When the (111) surface plane of CaTm2Te4 (P2/m) is calculated with r2SCAN (remark: 4f levels left out), the ionization potential (IP) is 5.23 eV. When the (110) surface plane of In2SnTe (I-42d) is calculated with r2SCAN+rVV10, the ionization potential (IP) is 4.66 eV. We ran r2SCAN+rVV10 on the (0001) surface of TiGeO3 (R-3) and found that its ionization potential (IP) is 5.64 eV. We ran r2SCAN+rVV10 on the (112) surface plane of BeP2 (I4_1/amd) and found that its ionization potential (IP) is 5.25 eV. When the (110) surface plane of Mg6Ge2Si (Immm) is calculated with r2SCAN, the ionization potential (IP) is 3.37 eV. When the (010) surface plane of Bi2Fe4O9 (Pbam) is calculated with r2SCAN+U, the ionization potential (IP) is 5.50 eV. When the (01-12) surface of LaRhF6 (R-3) is calculated with r2SCAN, the ionization potential (IP) is 6.36 eV. When the (0001) surface plane of ScGaO3 (R-3) is calculated with r2SCAN, the ionization potential (IP) is 7.02 eV.